Calculated properties

r²SCAN gives Rh2HfGa (213) [I4/mmm] a surface energy γ of 2.10 J/m^2.
r2SCAN+rVV10 predicts that the (221) facet of YB4 (yttrium tetraboride) [P4/mbm] has a surface energy γ of 2.22 J/m^2.
r2SCAN+rVV10 predicts that the (11-23) surface of Gd3YO6 [R-3] has a surface energy γ of 1.46 J/m^2.
r²SCAN gives Na2ReO3 (131) [C2/m] a surface energy γ of 0.89 J/m^2.
r2SCAN+rVV10 gives AgCu2SbSe4 (103) [I-42m] a surface energy γ of 0.48 J/m^2.
r2SCAN+rVV10 gives LaSnO (102) [P4/nmm] a surface energy γ of 0.89 J/m^2.
r²SCAN predicts that Nb7Rh6 (11-20) [R-3m] has a surface energy γ of 2.44 J/m^2.
r²SCAN predicts that BaAgScTe3 (010) [Cmcm] has a surface energy γ of 0.49 J/m^2.
r²SCAN predicts that ScGeO (102) [P4/nmm] has a surface energy γ of 0.85 J/m^2.
r2SCAN+rVV10 gives wurtsalt ZnZrN2 (10-11) [P3m1] a surface energy γ of 1.64 J/m^2.
r²SCAN gives the (10-10) facet of BaSiF6 (barium hexafluorosilicate) [R-3m] a surface energy γ of 0.40 J/m^2.
r²SCAN predicts that NiAs-type platinum monobismuthide (11-20) has a surface energy γ of 0.68 J/m^2.
r²SCAN predicts that the (103) surface of Fe3Co7 [P4/mmm] has a surface energy γ of 2.77 J/m^2.
r2SCAN+D4 predicts that β-zirconium nitride chloride (0001) has a surface energy γ of 0.09 J/m^2.
r²SCAN predicts that Ru2VIn (211) [Fm-3m] has a surface energy γ of 2.30 J/m^2.
r²SCAN predicts that the (001) surface of ScMnGe [Pnma] has a surface energy γ of 1.70 J/m^2.
r2SCAN+rVV10 gives K3InAs2 (121) [Ibam] a surface energy γ of 0.37 J/m^2.
r2SCAN+rVV10 predicts that the (100) surface of Y2Zr3Ge4 [Pnma] has a surface energy γ of 1.72 J/m^2.
r²SCAN gives Ca2Mg12Pt7 (12-31) [P-6] a surface energy γ of 1.01 J/m^2.
PBEsol predicts that Nb3Te4 (21-30) [P63/m] has a surface energy γ of 0.73 J/m^2.
r2SCAN+rVV10 predicts that LaRhBi2 (001) [P4/nmm] has a surface energy γ of 0.90 J/m^2.
r²SCAN gives the (011) surface of BaSr7Cr8O32 [P1] (no spin) a surface energy γ of 0.38 J/m^2.
r²SCAN gives Ti5Mn7 (10-11) [P-3m1] a surface energy γ of 2.14 J/m^2.
r²SCAN gives the (010) surface of Y2Mo3O12 [Pba2] a surface energy γ of 0.67 J/m^2.
r²SCAN gives SmGeO (01-15) [R-3m] a surface energy γ of 0.99 J/m^2.
r²SCAN predicts that FeB-type YNi (102) (spin-unpolarized) has a surface energy γ of 1.25 J/m^2.
r²SCAN gives the (013) surface of Ta3Nb13 [Amm2] a surface energy γ of 2.44 J/m^2.
r2SCAN+rVV10 gives Bi2In3GaSe9 (101) [P21/m] a surface energy γ of 0.32 J/m^2.
r²SCAN gives LaGeBi (131) [Cmcm] a surface energy γ of 0.71 J/m^2.
r²SCAN predicts that Bi15Sc16TaS48 (01-12) [R3] (remark: may be polar) has a surface energy γ of 0.38 J/m^2.
r²SCAN gives Zr2CuGe2 (112) [C2/m] a surface energy γ of 1.64 J/m^2.
r²SCAN gives BaSn3S4 (11-1) [Pm] a surface energy γ of 0.29 J/m^2.